| crystal | system | method | remark | result |
|---|---|---|---|---|
| 5-layer stack of MoS2 in AbA CaC BcB CaC AbA stacking | sites lettered from the bottom, anions in capitals | HSE06-D3(BJ) on r2SCAN+rVV10 geometries | not checked against measurements | electrostatic potential jump from the vacuum below to the vacuum above 0.0 mV; out-of-plane polarization P_2D (positive upward) 0.000 pC/m |
| a bilayer of α-In2Se3-type Ga2Se3 (fourfold side down) in AbBcA AcCbA stacking | sites lettered from the bottom, anions in capitals | optB86b-vdW | not checked against measurements; rough, as the gap is nearly or fully closed | electrostatic potential jump from the vacuum below to the vacuum above -1999.8 mV |
| an antiparallel bilayer of GaS on H-MoTe2 in AbA CbbC stacking | sites lettered from the bottom, anions in capitals, strained to a common lattice | optB86b-vdW | not checked against measurements | electrostatic potential jump from the vacuum below to the vacuum above 7.0 mV; rigid-layer shear mode frequency 13.3 cm⁻¹; interlayer breathing mode frequency in the rigid-layer approximation 25.6 cm⁻¹ |
| an antiparallel bilayer of CdI2-type ZnCl2 on H-MoTe2 in AbA AcB stacking | sites lettered from the bottom, anions in capitals, strained to a common lattice | rev-vdW-DF2 | not checked against measurements | electrostatic potential jump from the vacuum below to the vacuum above 78.6 mV |